| compound | symmetry | case | functional | remark | surface energy γ [J/m²] |
|---|---|---|---|---|---|
| Ba2Cu2Ga | Immm | (010) slab | DFT-PBEsol | - | 0.6 |
| Cs24Sn7As2Te23 | P1 | (210) slab | DFT-r2SCAN | may be polar | 0.2 |
| Sc4Ir7As6 | Im-3m | (111) slab | DFT-r2SCAN | - | 1.1 |
| Mg22SnTe24 | Amm2 | (010) slab | r²SCAN+rVV10 | - | 0.5 |
| ScTi2Ru4Bi | I4/mmm | (110) surface | DFT-PBEsol | - | 2.0 |
| Tl2Se2O7 | C2/c | (310) slab | r²SCAN+rVV10 | - | 0.3 |
| Sn2GeO6 | P321 | (10-10) slab | r²SCAN+rVV10 | - | 1.8 |
| Ba3Lu4O9 | R3 | (10-17) surface | DFT-r2SCAN | - | 1.1 |
| Zr3Ta2Ga3C | Cmcm | (110) slab | DFT-r2SCAN | - | 1.8 |
| MnCo10B3 | Fm-3m | (100) slab | DFT-r2SCAN | - | 2.6 |
| Zn20Al19As18P3S20 | Cm | (110) slab | DFT-r2SCAN | may be polar | 0.9 |
| Ta3NbRe4 | I4/mmm | (314) slab | DFT-r2SCAN | - | 3.6 |
| ThMnCu4 | F-43m | (111) slab | DFT-r2SCAN | - | 1.5 |
| Ba2HfSnO6 | Fm-3m | (110) slab | DFT-r2SCAN | - | 1.5 |
| FeNiSb6 | Pn-3 | (301) slab, no spin | DFT-r2SCAN | - | 0.9 |
| Cr5B3 | I4/mcm | (001) surface, no spin | DFT-r2SCAN | - | 3.6 |
| Sc3C2 | Fddd | (115) slab | DFT-PBEsol | - | 1.5 |
| Ga2SiTe | I-42d | (112) slab | r²SCAN+rVV10 | may be polar | 0.9 |
| Zr6Pd16Si7 | Fm-3m | (111) slab | DFT-r2SCAN | - | 1.8 |
| Os4TlSb12 | Im-3 | (100) slab | DFT-r2SCAN | - | 0.8 |
| ZnBeSi2N4 | Pc | (100) surface | DFT-r2SCAN | - | 2.3 |
| BaMg2Bi2 | I4/mmm | (105) slab | r²SCAN+rVV10 | - | 0.5 |
| alpha-RhBi4 | - | (100) slab | r²SCAN+rVV10 | - | 0.7 |
| PtSn2Se2 | Pca21 | (010) surface | r²SCAN+rVV10 | - | 0.2 |
| AgIn5Hf2(BO3)8 | R-3 | (0001) surface | DFT-r2SCAN | - | 0.5 |
| monticellite (CaMgSiO4) | Pnma | (010) slab | DFT-r2SCAN | - | 1.2 |
| Y3AlN | Pm-3m | (211) surface | DFT-r2SCAN | - | 1.5 |
| (C16H17ONSe)(C16H17O2N) | P1 | (1-10) slab | r²SCAN+D4 | - | 0.1 |
| Nb3Co2NiSi3 | Pnma | (120) slab | DFT-r2SCAN | - | 2.7 |
| HgB4As4S | I-4 | (301) slab | r²SCAN+rVV10 | may be polar | 0.7 |
| TiCoGe | F-43m | (100) slab | DFT-r2SCAN | - | 1.8 |
| Nb3S4 | Pnnm | (210) slab | r²SCAN+rVV10 | - | 1.5 |